Calculated properties

rev-vdW-DF2 predicts that elemental sulfur (C2/c, monoclinic) ((100)-plane biaxial strain: +1.5%, cell clamped out of plane) has a computed minimum direct energy gap of 2.003 eV. r2SCAN+SOC gives Hf2RuAl3 (P63/mmc) an average DOS within approximately ±0.4 eV of the Fermi level of 0.665 states/eV per atom. r2SCANh predicts that Br1 Cl3 Cu1 Fe1 (P1, triclinic) has a magnetic moment per atom of 0.00 μB per atom. PBEsol gives Br6 In2 Rb1 Y1 (R3, rhombohedral) (+0.8% isotropic strain within the (10-10) plane) an energy relative to the unstrained structure of 0.086 meV atom⁻¹ and a mean in-plane normal stress in the tension-positive convention of 0.058 GPa. r2SCAN+D3(BJ) predicts that C3H20N4Se10 (Fmm2, orthorhombic) has a volume of 15.4 Å³ per atom. PBEsol gives Bi1 Ni2 O8 Sb1 (Imm2, orthorhombic) a volume of 11.0 Å³ per atom. mTASK predicts that SrPbTeO6 (P312) (remark: doubtful) has a directionally averaged hole effective mass (harmonic mean) of 5.566 m_e. r2SCAN+rVV10 gives Co1 Li1 Na1 S2 (Cm, monoclinic) a volume of 17.4 Å³ per atom. OFR2 gives Hf3TiN2 (Amm2) (-1% biaxial strain in the (001) plane) an average DOS within approximately ±0.2 eV of the Fermi level of 0.429 states/eV per atom. r2SCAN predicts that Ru3Al2B2 (Cmmm) has a bulk elastic modulus of 252 GPa. r2SCAN predicts that Co4 Ge4 V3 (Immm, orthorhombic) has an average DOS within approximately ±0.4 eV of the Fermi level of 0.932 states/eV per atom. PBEsol+SOC gives zinc(II) sulfide (P42/mnm, tetragonal) a computed energy gap of 2.21 eV. Experimentally, ZnS (phase not stated) has a band gap of 3.7 eV (0 K).